Compound & Space group & Case & Method & Result & experimental value \\
\hline
bismuth oxide fluoride & R-3m, no. 166 & - & GGA-PBE & density ρ 8.41 g/cm³; signed distance to the hull of all other phases (positive above) 8 meV atom⁻¹; cohesive energy Ec 4.06 eV per atom & BiOF (E0_1 type, P4/nmm): density 9.1 g/cm³ \\
layered Li2MnO3 & C2/m & - & r²SCAN & transport spin polarization for the optimal current direction 0.0 %; maximum altermagnetic spin splitting 0.00 eV; mean altermagnetic band splitting 0.000 eV & - \\
MgMnS2 & R-3m, no. 166 & - & r²SCAN+rVV10 & density ρ 3.43 g/cm³; signed distance to the hull of all other phases (positive above) 23 meV atom⁻¹; cohesive energy Ec 4.24 eV per atom & - \\
Hf2BiS & P-3m1, no. 164 & - & r²SCAN+rVV10 & net spin moment 0.00 μB per atom & - \\
CsSrRh4As4 & P4/mmm, no. 123 & - & r²SCAN & net spin moment 0.00 μB per atom & - \\
LiLuO2 & I4_1/amd, no. 141 & - & r²SCAN+D3 & formation enthalpy -3.22 eV per atom & - \\
RbFePdF6 & I-4, no. 82 & - & r²SCAN+U & net spin moment 0.00 μB per atom & - \\
Li3Pd & Fm-3m, no. 225 & - & the RPA on formation and cohesion (on PBEsol's orbitals) & compound formation energy from RPA total energies -0.27 eV per atom; cohesive energy in the random-phase approximation 2.25 eV per atom & - \\
CdAlCl4 & P-1, no. 2 & - & r²SCAN+rVV10 & net spin moment 0.00 μB per atom & - \\
Rb3Ir4Te8 & R-3m, no. 166 & - & r²SCAN & formation enthalpy -0.56 eV per atom & - \\
tin(II) chloride & Pmn2_1, no. 31 & - & r²SCAN+rVV10 & net spin moment 0.00 μB per atom & - \\
LiNi2O4 & Imma, no. 74 & ion: Li, by: vacancy, directions: 3 & a learned potential (on structures that it relaxed and DFT didn't) & ML-potential V_Li diffusion barrier E_mig for transport in all three directions 0.54 eV & - \\